Simulation summary

We ran r2SCAN+rVV10 on the ligand transfer O* + Hacac → O-H* + acac*, which hands acac to a top W atom (originally bonded to 5 O) on bare (001) surface of monoclinic WO₃ (in-plane supercell area: 1.08 nm2) (remark: its electronic state is in doubt; the saddle covers only part of the step; the saddle may be that of another motion) and found that its O-W separation at the saddle point (bond formed in the reaction) is 2.20 angstrom, its H-O separation at the saddle point (bond formed in the reaction) is 0.98 angstrom, its H-O separation at the saddle point (bond broken in the reaction) is 3.44 angstrom and its lower limit of the imaginary vibrational frequency at the transition state is 812 cm⁻¹.